First-principles data

crystal	space group	case	functional	remark	result
(100) ordered Si0.5Ge0.5 surface	C2	slab thickness 3.5 Å, H-passivated	HSE	-	ionization energy 6.42 eV
NbRbOBr4	C2	-	MGGAC	-	calculated widest gap near the Fermi level 2.397 eV; calculated gap between filled and empty levels 2.397 eV
Ag5La	F-43m	neutral point defect Ag_La, 24 atoms per supercell	GGA-PBEsol	-	density of states within about 0.4 eV of the Fermi level 0.430 states/eV per atom
(010) CdCu2GeS3Se surface	Cm	film 3.9 angstroms in thickness	r²SCAN	-	electron affinity 4.01 eV
VSnS4	P2/c	-	DFT-LDA	doubtful: it includes the strain energy of another functional's geometry	formation energy -0.69 eV per atom
Ag2SiAs2	I-42d	(110) surface, 12.0 Å film	HSE	-	calculated smallest direct gap 1.598 eV
WP2	C2/m	point defect Sc_W, Sc doping level: 16.7%	r²SCAN	-	lattice constant a 8.637 Å; lattice constant b 3.238 Å; lattice constant c 7.468 Å; mean distance from the doped site to its 11 nearest neighbours 2.765 Å; change in volume per atom 3.300 %
(100) Pt5Rh5Nb2 surface	C2/m	film 5.2 angstroms in thickness	GGA-PBEsol	-	surface energy 2.57 J/m²
Ga3AsSb2	Pmm2	neutral As vacancy, 24-atom cell, from the pure elements	r²SCAN	doubtful: a label or description may not fit the structure that was computed	formation energy 3.18 eV
Sn2InCu2Ag3	Pm	point defect Au_Ag (next to 2 Ag, 4 Cu, 2 In and 3 Sn), 1 of 12 replaced	optB88-vdW	-	density of states within about 0.4 eV of the Fermi level 0.327 states/eV per atom
Al8C3N4	R-3m	-	DFT-LDA	-	density of states within about 0.4 eV of the Fermi level 0.085 states/eV per atom
Ga4Zn3ScLa2	C222	point defect Au_Zn (4-fold site), 1 of 9 replaced	vdW-DF3-opt2	doubtful: it includes the strain energy of another functional's geometry	substitution energy -0.76 eV
Sn3Te4	R-3m	As substituting for Sn (site 2 of 2), 1 in 12	rVV10	-	substitution energy 0.64 eV
PtNb8	-	thin (110)-oriented layer, with a thickness of about 14 Å	SOGGA	-	work function 4.58 eV
LaNaCs2Br5Cl	I4mm	-	GGA-PBEsol	-	highest zone-centre vibration of the computed cell 247.8 cm⁻¹
LaCaSi2	-	thin (001)-oriented layer, about 13 Å thick, orientation given in the ordered crystal's axes, with gallium in place of the outermost silicon	r²SCAN	-	work function 4.08 eV
Ga6AlP6As	R3m	neutral Ga vacancy (site 4 of 6), 42-atom cell, from the pure elements	GGA-PBEsol	doubtful	formation energy 3.05 eV
W4Nb5	I4/mmm	point defect Hf_Nb (8-fold site), 1 of 15 replaced	MS0	doubtful: it includes the strain energy of another functional's geometry	substitution energy 0.35 eV
(001) GaKSe2 surface	C2/c	film 5.4 angstroms in thickness	r²SCAN+rVV10	-	electron affinity 2.38 eV
In4AuAg5Sb4	P-1	-	GGA-PBEsol	doubtful: a label or description may not fit the structure that was computed	energy of mixing from Au3In2Sb2 and Ag3In2Sb2 in the C2/m structure -2.085 meV/atom
(010) ordered Hf0.5Zr0.5N surface	C2/m	film 4.7 angstroms in thickness	GGA-PBEsol	-	surface energy 2.82 J/m²
NiPd2F8	C2/m	-	MACE-MPA-0 (machine-learned potential)	not the ground state	shear modulus (Hill average) 28.94 GPa; Young's modulus (Hill average) 75.51 GPa; Poisson's ratio (Hill average) 0.304; longitudinal speed of sound in a polycrystal 4.599 km/s; transverse speed of sound in a polycrystal 2.438 km/s; elastic Debye temperature 343.9 K
(100) Ru6Mo surface	C2/m	film 8.4 angstroms in thickness	optB86b-vdW	-	density of states within about 0.2 eV of the Fermi level 1.133 states/eV per atom
(001) Au5Pd4 surface	Immm	film 11.9 angstroms in thickness	GGA-PBEsol	-	density of states within about 0.2 eV of the Fermi level 0.721 states/eV per atom